Computed values

| Compound | System | Theory | Remark | Result |
|---|---|---|---|---|
| Mn_Ni substitutional defect at the NiAl(110)/Ru(0001) coincidence-lattice interface | Γ = 1/0.93 atoms/nm², 8:15 interface supercell, twisted by 30°, Ru lattice strained -0.2% and -2.2% | DFT (PBEsol) | not checked against measurements; an idealized interface, with no sites tried inside the Ru | segregation energy at the most stable site, relative to a substitutional site in bulk NiAl (negative = favorable segregation) -0.58 eV |
| Σ5 (310)[001] symmetric tilt coincidence-site-lattice boundary in CsCl-type NiAl with W occupying the Ni site | Ni substitutional site, 1.2 Å off the boundary plane, 1 solute/0.78 nm² | DFT (r2SCAN) | not checked against measurements | solute segregation energy, referenced to a substitutional site in bulk NiAl (negative values favour segregation) -0.45 eV |
| substitutional P_Al at the coincidence boundary between NiAl (110) and two graphene sheets | Al-site substitution (most compressed site), one solute atom every 1.04 nm², 9:20 lattice match of surface cells, rotated 30°, graphene under 0.8% and -1.2% strain | r²SCAN+rVV10 | not checked against measurements; an idealized interface, with no sites tried inside the graphene | solute segregation energy, referenced to a substitutional site in bulk NiAl (negative values favour segregation) -0.44 eV |